VOF2(H2O)3(aq) + F⁻ = VOF3(H2O)⁻ + 2 H2O; r2SCAN-D4/SMD//B3LYP-D4 with no outer waters (remark: the same calculation in ωB97M-V/SMD missed its lab check; the method's mean absolute error on like measurements is 8.8 log units); decadic logarithm of the complexation constant at 25 °C: 18.7
dissociative electron attachment to gas-phase IrCl2(NH2) yielding Cl⁻ and IrCl(NH2); B2GP-PLYP-D3(BJ)//ωB97X-D3(BJ) (remark: not checked against measurements; includes a large, rough spin-orbit shift; a ground state's spin is unsure; spin-contaminated); 0 K thermochemical limit for the reaction: -0.17 eV
AsGa (F-43m, no. 216), Ga-site Zn in the core of the 90° Ga-core Shockley partial, Burgers vector 1/6⟨112⟩, line along ⟨110⟩, glide plane (111), core structure: glide set, with the double-period reconstruction, one defect per 16.0 Å of line; HSE06 on r2SCAN geometries (remark: the same calculation in r2SCAN missed its lab check in Si; includes the potential of a charged line, which depends on the cell); defect–dislocation binding energy at E_F = E_V + 0.45 eV, positive for attraction: 0.73 eV; defect–dislocation binding energy at E_F = E_V + 1.19 eV, positive for attraction: -0.03 eV
gas-phase reaction WBr5 + H2 → WHBr4 + HBr; transition-state theory on PBE0-D3(BJ)//ωB97M-V (remark: not checked against measurements; spin-orbit coupling is treated only roughly); log10(k′/s⁻¹), with k′ the pseudo-first-order rate constant at 100 Pa co-reactant and 200 °C: -5.1; log10(k′/s⁻¹), with k′ the pseudo-first-order rate constant at 100 Pa co-reactant and 300 °C: -3.6; log10(k′/s⁻¹), with k′ the pseudo-first-order rate constant at 100 Pa co-reactant and 400 °C: -2.5
AuLiMgSn (F-43m, no. 216), at the r2SCAN equilibrium geometry; r2SCAN + Boltzmann transport with a constant relaxation time (remark: this method missed its lab check on Hall coefficients for a constant mean free path; the lattice has imaginary phonons at 295 K in one or more functionals); low-field Hall coefficient R_0 at T = 295 K: 13.0 ×10⁻¹⁰ m³/C
the gas-phase reaction TeI2 → TeI + I; PBE0-D3(BJ); Te-I bond distance to the departing ligand in the reactant complex: 2.681 Å; total Mayer-Wiberg bond order to the leaving ligand: 0.99; relaxed bond force constant k_relaxed for the bond that dissociates: 165 N/m; sum of Bader atomic charges over the leaving ligand in the reactant: -0.18 e; bond snapping energy (electronic, unrelaxed fragments): 209 kJ mol⁻¹
monoclinic HfO2 (P21/c, no. 14), lithium atom occupying a hafnium lattice site (LiHf), M_tot = 0 μ_B at q = -1, M_tot = 1 μ_B at q = -2, metastable state at q = -2; HSE06 + one-dimensional multiphonon theory (remark: one charge is never the lowest (negative U); the carrier changes its orbital on the way; one vibration describes it poorly; the host also self-traps holes; from an extrapolated curve; other routes probably dominate; such values missed their lab check badly, and real capture can be far faster); hole capture cross section by direct multiphonon emission at room temperature for the defect in charge state -2: 3.2e-20 cm²; hole capture cross section by direct multiphonon emission at 450 K for the defect in charge state -2: 4.1e-18 cm²; nonradiative hole capture coefficient at room temperature, direct multiphonon emission, for a centre initially in charge state -2: 2.1e-13 cm³/s; activation energy of the hole capture cross section near 300 K for charge state -2: 0.38 eV
Ir_6/ZrN(100) (clean surface), most stable configuration found, no reaction with the surface; RPBE (remark: the same calculation in r2SCAN+rVV10 missed its lab check; the program warned about an electronic state); average adatom–adatom binding energy per atom of the cluster, isolated-adatom reference (positive = attractive): 0.69 eV; energy required to detach a single atom from the cluster onto the bare surface as an isolated adatom: 0.66 eV; excess energy per atom relative to the bulk metal: 1.01 eV; E_b = (E_slab + n E_atom − E_cluster/slab)/n: 5.52 eV; dissociation energy into adsorbed 4-atom and 2-atom clusters: 0.81 eV; dissociation energy into adsorbed 3-atom and 3-atom clusters: 0.78 eV
gas-phase dissociative electron attachment e⁻ + Sn(OH)(dmap) → Sn(dmap) + OH⁻, dmap: 1-dimethylamino-2-propoxo; ωB97M-V//ωB97X-D3(BJ) (remark: not checked against measurements); 0 K thermochemical limit for the reaction: 2.46 eV
transition state of the gas-phase protolysis Ni(CH2CHCH2)Cp + N2H4 → Ni(CH2CHCH2)(NH2NH) + CpH, on the singlet surface; ωB97X-D3(BJ); breaking nickel–carbon bond distance: 2.24 Å; bond order (Mayer) of the Ni–C bond undergoing cleavage: 0.69; breaking hydrogen–nitrogen bond distance: 1.61 Å; bond order (Mayer) of the H–N bond undergoing cleavage: 0.19; Ni-N distance (forming bond): 1.88 Å; Mayer bond order of the incipient Ni···N bond: 0.76
gaseous SeMe(OtBu); PBE0-D3(BJ); Se-C bond distance, center to ligand: 1.934 Å; Se-O bond distance, center to ligand: 1.798 Å; IAO charge on the central Se: 0.41 e; Bader partial charge on the Se centre: 0.57 e
gas-phase reaction BiH2(OiPr) → BiH3 + Me2CO; ωB97M-V//PBE0-D3(BJ) (remark: not checked against measurements); enthalpy of reaction at 298 K: 38.7 kJ mol⁻¹; free energy change ΔG for the reaction at 298 K, 1 bar: -8 kJ mol⁻¹; free energy change ΔG for the reaction at 500 K, 1 bar: -40 kJ mol⁻¹; free energy change ΔG for the reaction at 700 K, 1 bar: -71 kJ mol⁻¹
gaseous BClI, name: chloroiodoboron; ωB97M-V without VV10//ωB97X-D3(BJ); magnitude of the dipole moment: 0.41 D
gaseous TaCl(OMe), name: chloro(methoxo)tantalum; B2GP-PLYP-D3(BJ)//ωB97X-D3(BJ) (remark: not checked against measurements; a ground state's spin is unsure); vertical ionisation energy (VIE): 7.31 eV; AIE: 7.12 eV; vertical first electron affinity: 0.78 eV; adiabatic electron affinity: 0.85 eV; anion vertical electron detachment energy (VEDE): 1.13 eV
Cr(CO)6 adsorbed on the Ir(111)(2×2)-O surface with O in fcc hollows at 1/4 ML, coverage 0.98 per nm², reacted: split into CrC4O4 (on Ir), CO2 (with O from the surface, unbound) and CO (on Ir), 2 Cr-C bonds opened; rev-vdW-DF2 (remark: not checked against measurements; other products may be lower); energy change on reactive adsorption of the gas-phase molecule (negative if exothermic): -2.52 eV
amorphous SiO2 of ordinary density, built by bond switching, one Ne atom, at one cell's bottleneck, in a ring of 7 Si and 7 O atoms, centred 2.39 Å from the nearest atom of the undisturbed glass, closest contact Ne to O 2.49 Å; r2SCAN+rVV10 (remark: this method missed its lab check on average over such films; the glass is a bond-switching model; the top is approximate, as no saddle converged); E_TS − E_gas for permeation (TS: highest point of the easiest path through the glass, gas: free-gas reference state): 0.10 eV; E_TS − E_min for diffusion (TS: highest point of the easiest path through the glass, min: lowest-energy site): 0.25 eV; zero-point energy correction to the permeation barrier: 0.02 eV
aqueous cleavage of the Si-O bond of Si((CH2)3NH2)(OH)2-OSiH3 (a cluster model of a low-k film or a silane's monolayer) by HF2⁻, associative pathway, 3 additional explicit waters, etchant concentration 1 mol/L; PBE0-D3(BJ)/SMD//B3LYP-D4 (remark: this method missed its lab check); free energy of the pre-reaction complex with respect to the isolated reactants at 25 °C: -4.3 kJ mol⁻¹; free energy of the Si–F bond-forming transition state TS1 relative to the isolated reactants at 25 °C: 37.8 kJ mol⁻¹; Gibbs free energy change for forming the intermediate adduct from the separated reactants at 25 °C: 24.2 kJ mol⁻¹; Gibbs free energy of TS2 (Si–O bond cleavage) relative to the separated reactants at 25 °C: 47.9 kJ mol⁻¹; relative Gibbs energy of the post-reaction complex (25 °C, separated reactants as zero): 7.4 kJ mol⁻¹
otherwise hydrogen-covered GaN(0001) surface, reaction CH3* + H* → CH4(g) (recombinative desorption) at two neighbouring top atoms (Sc-CH3 and Ga-H), H on 3 of every 4 surface atoms, 1.05 nm² slab cell; RPBE//r2SCAN+rVV10 (remark: r2SCAN+rVV10 missed its lab check on barriers); E_a: 1.16 eV
the reaction Al(CH2CHCH2)Cl* → Al(CH2CHCH2)* + Cl* on Al/Ni-terminated NiAl(110); r2SCAN+rVV10//rev-vdW-DF2 (remark: this method puts whole depositions too far uphill); ΔE_rxn (species adsorbed separately): 0.47 eV
amorphous 3:2:1 indium-gallium-zinc oxide, O atom (of a hydroxyl; neighbours Zn at 2.06 Å (which has 5 O), Ga at 2.11 Å (5 O), In at 2.49 Å (6 O); H at 0.970 Å; 0.97 Å from the defect) at interstitial H (charge -1; as a hydroxyl; nearest metals Zn at 2.5 Å, Ga at 2.5 Å, In at 2.7 Å, In at 2.8 Å and Ga at 3.0 Å); r2SCAN ΔSCF (remark: a learned potential made the glass; metals trap two of the electrons, and in HSE06 such forms are almost never as stable as charge +1; without the cell's charged background, about 0.2 eV higher per unit of positive charge); O 1s BE shift vs. mean O BE of the defect-free film: 0.64 eV
bare C54-TiSi2(001), C atom (in C2H6N; bonded to 3 H and N; one of 6 alike) of reacted Sn(NMe2)4 (split into C2H6NSn (on Si and Ti), 2 × C2H6N (on Ti) and C2H6N (on Si)), coverage 0.64 per nm²; RPBE ΔSCF on r2SCAN+rVV10 geometries (remark: its lab check passed, but had no case like this; the thin slab distorts; the surface is metastable, as it has a lower form; other products may be lower); C 1s BE (vs. E_F, one-point calibration to experiment): 285.46 eV
dimerized Si(100) (2×1) with a monolayer of Cl, one on each dimer atom, Hf atom (in C11H13Hf; bonded to 11 C, and to Cl of the surface) of reacted HfCp2Me2 (split into C11H13ClHf (with Cl from the slab, with no bond to the surface) and CH3 (on Si)), coverage 0.85 × 10¹⁴ cm⁻²; r2SCAN ΔSCF on r2SCAN+rVV10 geometries (remark: its lab check passed, but had no case like this; its calibration, in a metal, may not carry over; other products may be lower; less sure for a transition metal in a compound); Hf 4f7/2 binding energy (referenced to the vacuum level of the adsorbate-free surface, calibrated to one measured line): 20.96 eV
gaseous YCl2(OiPr), name: dichloro(isopropoxo)yttrium; binary-encounter-Bethe (BEB) theory on Hartree-Fock orbitals with an ωB97M-V threshold (remark: not checked against measurements; Hartree-Fock's electronic state may differ from DFT's); total electron impact ionisation cross-section at 100 eV: 18.8 Å²; total electron impact ionisation cross-section at 200 eV: 15.0 Å²; total electron impact ionisation cross-section at 500 eV: 8.80 Å²; total electron impact ionisation cross-section at 1000 eV: 5.33 Å²
bcc Mo(110) / 28.3 O atoms per nm² / bcc W(110) junction, bottom-up, ≤ 0.3% lattice strain, aligned close-packed directions; r2SCAN + Landauer transport (remark: this method missed its lab check on sharp joins of pure metals; an idealized interface); area-normalized resistance: 35.6 fΩ m²; mean probability of electron backscattering into the lower Mo for incidence from that side: 97.6 %; 1 − T̄ for electrons incident from the upper W (T̄ = mean transmission probability): 96.6 %; ballistic Landauer conductance per unit area: 0.02725 ×10¹⁵ S/m²
a-Al2O3 (7.2 OH/nm²), reaction O-H* + HBpin → O-B(pin)* + H2 (HBpin = pinacolborane), lateral cell area: 1.11 nm²; ωB97M-V//r2SCAN+rVV10 (remark: not checked against measurements; one patch of a glass that a learned potential made; other bonds change too; the slab has a lower form); reaction energy before product desorption, relative to the separated reactants: -1.78 eV; overall energy change of reaction from isolated reactants to isolated products: -1.67 eV; E_des of the gaseous product: 0.11 eV
gas-phase reaction CH2CHNCH2 → CH2CNCH2 + H; a collision-limit estimate on PBE0-D3(BJ) with Lindemann falloff (remark: not checked against measurements); log10 of the upper limit to the rate constant in s⁻¹ at 300 °C in 100 Pa of N2: -17.0
the gas-phase dissociative ionization e⁻ + SnH2Cl2 → SnH2Cl⁺ + Cl + 2 e⁻; CCSD(T)//ωB97X-D3(BJ) (remark: not checked against measurements); 0 K thermochemical limit for the reaction: 11.74 eV
homogeneous gas reaction SiHCl3 + O → SiCl3 + OH (abstraction by O); transition-state theory with Eckart tunneling on r2SCAN-D4//ωB97X-D3(BJ); log10 k_HPL at 100 °C (k in cm³/molecule/s): -9.3; log10 k_HPL at 200 °C (k in cm³/molecule/s): -9.3; log10 k_HPL at 300 °C (k in cm³/molecule/s): -9.4; log10 k_HPL at 400 °C (k in cm³/molecule/s): -9.5
CH2CO on Rh(211); optB88-vdW//rev-vdW-DF2 (remark: the same calculation in rev-vdW-DF2 missed its lab check); adsorbate binding energy (negative = attractive): -1.99 eV; formation energy (gas-phase references: CH4, H2O, H2): 1.79 eV
wurtzite GaN with Sr on 4.17% of the cation sites and Ti on 4.17% of the cation sites, stress-free, one quasi-random Ga44Sr2Ti2N48 cell, single domain; DFT (PBEsol) (remark: not checked against measurements); piezoelectric coefficient e33: 0.81 C/m2; piezoelectric coefficient e31: -0.39 C/m2; piezoelectric coefficient e15: -0.29 C/m2; effective piezoelectric stress coefficient e31,f of a clamped film: -0.63 C/m2
isolated Zr⁰–Ba⁰ atom pair, for the lowest state found, signed by the polarity of the barium end; scalar-relativistic r2SCAN; dipole moment at R = 2.4 Å: 4.17 D; dipole moment at R = 2.6 Å: 4.08 D
an isolated pair of neutral Sc and Au atoms, lowest electronic state found, relative to the separate atoms; scalar-relativistic LDA (remark: not checked against measurements); E_int at R = 2.2 Å: -3.324 eV